Calculated properties

With ωB97M-V/SMD//B3LYP-D4, we obtain for the transition state in the aqueous oxidation of the Ge-Ge bond of GeH2(GeH3)-GeH3 (a cluster model of germanium) by HO2⁻ (6 further explicit waters, etchant at 1 mol/L, one-step oxidation; at this point: 2 Ge-O bonds form, Ge-Ge breaks and O-O breaks) (remark: probably too high, as this functional overestimates saddles with a long O-O bond) a Wiberg bond order between the central Ge and the leaving Ge of 0.69, an IAO atomic charge at the Ge centre of 0.14 e, an IAO charge on the leaving Ge of 0.46 e and a Wiberg bond order of the Ge–O bond being formed of 0.23.

Calculations on the first transition state in the aqueous oxidation of the Ge-Ge bond of Ge(GeH3)2(OH)-GeH3 (a cluster model of germanium) by H2O2 with F⁻ (3 further explicit waters, etchant at 1 mol/L, its parts already together, multistep oxidation; at this point: Ge-O forms and 2 H transfers) with ωB97M-V/SMD//B3LYP-D4 yield a Wiberg bond order between the central Ge and the leaving Ge of 0.96, an IAO atomic charge at the Ge centre of 0.44 e, an IAO charge on the leaving Ge of 0.28 e and a Wiberg bond order of the Ge–O bond being formed of 0.12.

With ωB97M-V/SMD//B3LYP-D4, we obtain for the second transition state in the aqueous oxidation of the Ge-Ge bond of Ge(OH)2F-GeH3 (a cluster model of germanium) by peracetic acid (3 further explicit waters, etchant at 1 mol/L, multistep oxidation; at this point: Ge-O forms) a Wiberg bond order between the central Ge and the leaving Ge of 0.90, an IAO atomic charge at the Ge centre of 1.34 e, an IAO charge on the leaving Ge of 0.26 e and a Wiberg bond order of the Ge–O bond being formed of 0.10.

With ωB97M-V/SMD//B3LYP-D4, we obtain for the transition state in the aqueous oxidation of the Ge-Ge bond of GeH3-GeH3 (a cluster model of germanium) by H2O2 with NH3 (3 further explicit waters, etchant at 1 mol/L, its parts already together, one-step oxidation; at this point: 2 Ge-O bonds form, Ge-Ge breaks and O-O breaks) a Wiberg bond order between the central Ge and the leaving Ge of 0.72, an IAO atomic charge at the Ge centre of 0.35 e, an IAO charge on the leaving Ge of 0.37 e and a Wiberg bond order of the Ge–O bond being formed of 0.29.

Calculations on the first transition state in the aqueous cleavage of the Ge-Ge bond of Ge(OH)3-GeH3 (a cluster model of germanium) by acid hydrolysis with H3O⁺ (3 further explicit waters, etchant at 1 mol/L, associative path; at this point: Ge-O forms and H transfer) with ωB97M-V/SMD//B3LYP-D4 yield a Wiberg bond order between the central Ge and the leaving Ge of 0.91, an IAO atomic charge at the Ge centre of 1.32 e, an IAO charge on the leaving Ge of 0.33 e and a Wiberg bond order of the Ge–O bond being formed of 0.13.